Computed values

SevenNet-l3i5 (machine-learned potential) predicts that the (110) facet of orthorhombic Mo2CoNi (space group Pmmm) (d_slab = 8.6 Å) has an E_surf of 1.98 J m-2.
DFT (PBEsol) predicts that the (001) facet of trirutile-type magnesium tantalate (d_slab = 18.4 Å) has an E_surf of 2.25 J m-2.
MACE-MPA-0+D3(BJ) (machine-learned potential) predicts that the (0001) facet of hexagonal gadolinium oxide (space group P-3m1) (d_slab = 5.8 Å) has an E_surf of 1.13 J m-2.
DFT (PBE) predicts that the (11-20) facet of rhombohedral Sr2N (strontium subnitride) (space group R-3m) (d_slab = 9.5 Å) (remark: doubtful: it includes the strain energy of another functional's geometry) has an E_surf of 0.59 J m-2.
DFT (PBEsol) predicts that the (100) facet of orthorhombic TiVO4 (space group Cmmm) (d_slab = 12.9 Å) has an E_surf of 0.42 J m-2.
RPBE gives the (100) facet of monoclinic ordered Hf0.5Ti0.5Ge0.5Si1.5 (space group C2) (d_slab = 8.6 Å) (remark: doubtful: it includes the strain energy of another functional's geometry) an E_surf of 1.44 J m-2.
DFT-LDA predicts that the (10-10) surface of MgZnO2 (space group R-3m) (5.2 Å film) (remark: doubtful: it includes the strain energy of another functional's geometry) has an E_surf of 2.01 J m-2.
PET-OMat-S (machine-learned potential) predicts that the (11-20) facet of trigonal ordered In0.5Al0.5Sb (space group P3m1) (d_slab = 6.7 Å) has an E_surf of 0.38 J m-2.
DFT-LDA predicts that the (100) facet of orthorhombic InB2P3 (space group Imm2) (d_slab = 5.1 Å) (remark: doubtful: it includes the strain energy of another functional's geometry) has an E_surf of 1.24 J m-2.
MACE-MPA-0 (machine-learned potential) predicts that the (11-20) surface of Pb4SnS2Te3 (space group R-3m) (4.4 Å film) has an E_surf of 0.11 J m-2.
SevenNet-l3i5 (machine-learned potential) predicts that the (0001) surface of TaGe2 (space group P6222) (4.5 Å film) has an E_surf of 1.31 J m-2.
PET-OMat-S+D3(BJ) (machine-learned potential) predicts that the (100) facet of tetragonal Na3VO4 (sodium orthovanadate) (space group I-42m) (d_slab = 5.0 Å) has an E_surf of 0.90 J m-2.
SevenNet-0 (machine-learned potential) predicts that the (11-20) facet of rhombohedral Au2InSnBi2 (space group R3m) (d_slab = 7.1 Å) has an E_surf of 0.23 J m-2.
DFT (PBE) gives the (001) facet of cubic NiAsSe (space group P213) (d_slab = 11.8 Å) an E_surf of 0.46 J m-2.
revPBE gives the (100) surface of β-Sn (space group I41/amd) (14.8 Å film) (remark: doubtful: it includes the strain energy of another functional's geometry) an E_surf of 0.33 J m-2. Measurements on Sn (I41/amd) find a mean surface energy of 0.685 J/m² (in Sn vapour, wire stretching).
DFT (PBEsol) gives the (100) facet of D022 titanium trialuminide (d_slab = 3.8 Å) an E_surf of 1.94 J m-2.
DFT (PBEsol) gives the (010) facet of monoclinic Si2CGe (space group Cm) (d_slab = 5.1 Å) an E_surf of 1.31 J m-2.
DFT (PBE) gives the (110) facet of cubic boron arsenide (space group F-43m) (d_slab = 15.3 Å) an E_surf of 1.46 J m-2.
r2SCAN meta-GGA gives the (110) facet of monoclinic Ni3Sn4 (space group C2/m) (d_slab = 11.6 Å) (remark: doubtful: it includes the strain energy of another functional's geometry) an E_surf of 1.19 J m-2.
MACE-MPA-0 (machine-learned potential) gives the (10-10) facet of trigonal MgSn2Br6 (space group P-31m) (d_slab = 18.5 Å) an E_surf of 0.13 J m-2.
SevenNet-0 (machine-learned potential) predicts that the (0001) facet of trigonal MnFe2Ni9 (space group P-3m1) (d_slab = 6.1 Å) has an E_surf of 1.74 J m-2.
r2SCAN meta-GGA gives the (010) surface of HfTa2Nb2C5 (space group Cm) (8.9 Å film) an E_surf of 1.62 J m-2.
DFT-LDA predicts that the (111) facet of B32 LiZn (d_slab = 3.5 Å) (remark: doubtful: it includes the strain energy of another functional's geometry) has an E_surf of 0.70 J m-2.
SevenNet-l3i5 (machine-learned potential) gives the (101) facet of tetragonal NiIn2 (space group I4/mcm) (d_slab = 10.5 Å) an E_surf of 0.55 J m-2.